Calculated properties

| Compound | Symmetry | Functional | Shear modulus μ [GPa] | Young's modulus [GPa] |
|---|---|---|---|---|
| Na$_{2}$Ni$_{2}$C$_{12}$O$_{12}$·2H$_{2}$O | P2$_{1}$/c, no. 14 | DFT-r2SCAN | 25 | 64 |
| BaP$_{4}$Pd$_{2}$ | I4/mmm, no. 139 | DFT-r2SCAN | 36 | 97 |
| thallium gallium telluride | I4/mcm, no. 140 | r2SCAN+rVV10 | 17 | 43 |
| GST-427 | R$\bar{3}$m, no. 166 | r2SCAN+rVV10 | 29 | 70 |
| C$_{4}$Nb$_{4}$Sc | I4/m, no. 87 | DFT-r2SCAN | 158 | 384 |
| hexagonal Ni$_{3}$Sn | - | DFT-PBEsol | 75 | 200 |
| BaIn$_{6}$Rh | P4/mmm, no. 123 | DFT-r2SCAN | 27 | 70 |
| GaGe$_{2}$Li$_{5}$O$_{8}$ | P2$_{1}$, no. 4 | DFT-r2SCAN | 43 | 110 |
| Ga$_{2}$GeO$_{5}$ | P$\bar{1}$, no. 2 | DFT-r2SCAN | 85 | 217 |
| Au$_{2}$O$_{4}$Zn | I4$_{1}$/amd, no. 141 | r2SCAN+U+rVV10 | 28 | 77 |
| lithium metavanadate | R$\bar{3}$, no. 148 | DFT-r2SCAN | 56 | 141 |
| B$_{2}$Ir$_{2}$Pr | Fddd, no. 70 | DFT-r2SCAN | 59 | 162 |